LDA gives ordered Ta<sub>0.75</sub>Nb<sub>0.25</sub>Co<sub>2</sub> (P-4m2, tetragonal) an electronic density of states near the Fermi level (within about 0.4 eV) of 1.551 states/eV per atom, a spin polarisation of the electronic states near the Fermi level of -4.88 % and a highest spin moment of any atom of 0.181 μB.
OFR2 gives V<sub>12</sub>Cr<sub>2</sub>FeRu (I4/mmm, tetragonal) an electronic density of states near the Fermi level (within about 0.4 eV) of 1.091 states/eV per atom and an energy of mixing ΔE<sub>mix</sub> (reference states: V<sub>6</sub>CrRu and V<sub>6</sub>CrFe, both in space group P4/mmm) of 1.931 meV/atom.
MS-PBEl predicts that P on the Sb site (site 2 of 3) in ordered AlAs<sub>0.5</sub>Sb<sub>0.5</sub> (Cm, monoclinic) (1 in 8) has an electronic density of states near the Fermi level (within about 0.4 eV) of 0.281 states/eV per atom.
PBEsol predicts that a neutral missing Ta atom in Ti<sub>2</sub>TaSn (P4<sub>2</sub>/mmc, tetragonal) (32-atom cell) has an electronic density of states near the Fermi level (within about 0.4 eV) of 1.330 states/eV per atom.
vdW-DF-C09 predicts that Si substituting for In in Mg4In3 (P63/m) (8.33% Si) has an electronic density of states near the Fermi level (within about 0.4 eV) of 0.404 states/eV per atom.
LDA gives a neutral missing Si atom (site 4 of 11) in Ge<sub>4</sub>Si<sub>11</sub>C (Cm, monoclinic) (32-atom cell) an electronic density of states near the Fermi level (within about 0.4 eV) of 0.171 states/eV per atom.
r2SCAN predicts that Al on the Ga site (site 2 of 3) in Sr<sub>2</sub>PdZn<sub>3</sub>Ga<sub>4</sub> (C222, orthorhombic) (1 in 12) has an electronic density of states near the Fermi level (within about 0.4 eV) of 0.394 states/eV per atom.
r2SCAN gives Sb on the Sn site in NbV<sub>2</sub>Sn<sub>2</sub>S<sub>10</sub> (P-3m1, trigonal) (1 in 6) an electronic density of states near the Fermi level (within about 0.4 eV) of 0.444 states/eV per atom, a spin polarisation of the electronic states near the Fermi level of 62.06 %, a net magnetic moment of the simulation cell (spin only) of 7.55 μB and a highest spin moment of any atom of 1.309 μB.
BEEF-vdW gives Au on the Al site (next to 6 Al and 6 Co) in Co<sub>2</sub>Al<sub>5</sub> (P6<sub>3</sub>/mmc, hexagonal) (1 in 20) (remark: doubtful: the average over energy may be far from the value at the Fermi level itself, and can even change the other way) an electronic density of states near the Fermi level (within about 0.4 eV) of 0.391 states/eV per atom.
r²SCAN+D3(BJ)-ATM gives Ba<sub>4</sub>BiSe<sub>2</sub> (I4<sub>1</sub>/amd, tetragonal) an electronic density of states near the Fermi level (within about 0.4 eV) of 0.647 states/eV per atom.
SOGGA11 predicts that Y<sub>2</sub>Co<sub>3</sub>Rh (R-3m, rhombohedral) (remark: not the ground state) has an electronic density of states near the Fermi level (within about 0.4 eV) of 1.196 states/eV per atom, a spin polarisation of the electronic states near the Fermi level of -42.52 % and a highest spin moment of any atom of 1.238 μB.
r²SCAN+D3(BJ) predicts that a neutral missing Zr atom (site 1 of 3) in Zr<sub>10</sub>Si<sub>7</sub> (P-31m, trigonal) (34-atom cell) has an electronic density of states near the Fermi level (within about 0.4 eV) of 0.550 states/eV per atom.